[HSE06 hybrid DFT] orthorhombic Sn2GeSiO8(010) surface in #44, 9.7 Å film: mean distance to the nearest neighbour = 1.812 Å, distance between the film's outermost nuclei = 9.218 Å, shortest distance between two atoms = 1.716 Å
[r2SCAN meta-GGA] ScNiSn in F-43m, (110) surface, 8.6 Å film: mean distance to the nearest neighbour = 2.526 Å, distance between the film's outermost nuclei = 6.431 Å, shortest distance between two atoms = 2.495 Å
[DFT (PBEsol)] Sc3Zr2Co2, (001) film, about 15 Å thick (on the ordered crystal's own axes), with Y for the outermost Sc: mean distance to the nearest neighbour = 2.535 Å, height between the outermost atoms = 13.99 Å, distance from a replaced site to the nearest atom of the rest of the film = 2.579 Å
[DFT (PBEsol)] tetragonal In4GaP4As(100) surface in #119, 6.2 Å film: mean distance to the nearest neighbour = 2.496 Å, distance between the film's outermost nuclei = 4.822 Å, shortest distance between two atoms = 2.361 Å